First-principles data

Ca2Zr3O8 in C2/m | HSE06 (remark: doubtful) | hole effective mass (harmonic mean over directions) 1.938 mₑ
K2HfWO6 in No. 225 | LDA (remark: doubtful) | hole effective mass (harmonic mean over directions) 1.486 mₑ
BaNbSbO6 in No. 8 | PBEsol (remark: doubtful) | hole effective mass (harmonic mean over directions) 3.337 mₑ
Sn2GeSi7 in R3m | r²SCAN+rVV10 (remark: doubtful: the gap is so narrow that the bands may be inverted) | hole effective mass (harmonic mean over directions) 0.170 mₑ
RbNaCa2P2 in No. 99 | PBEsol | hole effective mass (harmonic mean over directions) 0.709 mₑ
YAgTe2 in No. 10 | r²SCAN | hole effective mass (harmonic mean over directions) 0.277 mₑ
LuGa4N5 in I4/m | OFR2 | hole effective mass (harmonic mean over directions) 0.402 mₑ
AlB2P2As in No. 119 | r²SCAN | hole effective mass (harmonic mean over directions) 0.286 mₑ
Ca3SeC3 in No. 187 | r²SCAN | hole effective mass (harmonic mean over directions) 0.678 mₑ
Li2AlInSeS3 in No. 1 | PBEsol (remark: doubtful) | hole effective mass (harmonic mean over directions) 0.701 mₑ
Sb3ScSe2S2Te2 in Cm | r²SCAN+D3(BJ)+SOC | hole effective mass (harmonic mean over directions) 0.663 mₑ
Cd2SnGeN4 in No. 82 | r²SCAN | hole effective mass (harmonic mean over directions) 0.186 mₑ
Ba2AgO2F in No. 166 | r²SCAN+rVV10 (remark: doubtful) | hole effective mass (harmonic mean over directions) 2.930 mₑ
BaSrMo2O8 in No. 119 | LDA+U (remark: doubtful) | hole effective mass (harmonic mean over directions) 2.213 mₑ
Bi4Se4IBr3 in Cm | r²SCAN+D3(BJ) | hole effective mass (harmonic mean over directions) 2.946 mₑ | Γ-point frequency of the computational cell's topmost phonon branch 181.4 1/cm | energy of mixing ΔE_mix (reference states: BiSeI and BiSeBr, both in space group P21/m) 1.407 meV atom⁻¹
SrPb2Se3 in No. 164 | PBEsol | hole effective mass (harmonic mean over directions) 0.242 mₑ | Hill shear modulus 28.26 GPa | Hill-averaged Young's modulus 71.52 GPa | elastic constant C11 85.84 GPa | elastic constant C12 26.04 GPa
ZrRuTe in F-43m | HSE06 (remark: doubtful) | hole effective mass (harmonic mean over directions) 0.655 mₑ
In2Ga3AlP2As4 in No. 1 | PBEsol | hole effective mass (harmonic mean over directions) 0.152 mₑ | Hill shear modulus 37.43 GPa | Hill-averaged Young's modulus 94.97 GPa | Γ-point frequency of the computational cell's topmost phonon branch 391.4 1/cm | energy of mixing ΔE_mix (reference states: Ga5AlP2As4 and In5AlP2As4, both in space group R3) 10.17 meV atom⁻¹ | Poisson's ratio (Voigt–Reuss–Hill average) 0.269
NaKH2 in No. 160 | WC | hole effective mass (harmonic mean over directions) 1.260 mₑ
ZrRuFeSi in No. 216 | r²SCAN+rVV10 | hole effective mass (harmonic mean over directions) 0.285 mₑ
LiAgGa2Se4 in I-4 | SG4 | hole effective mass (harmonic mean over directions) 0.388 mₑ
Na2MgZrS4 in No. 10 | MS0 | hole effective mass (harmonic mean over directions) 0.672 mₑ
Hg2SiSe2S2 in No. 1 | PBEsol+D3(BJ) | hole effective mass (harmonic mean over directions) 0.875 mₑ
KNO3-III | SCAN | hole effective mass (harmonic mean over directions) 3.358 mₑ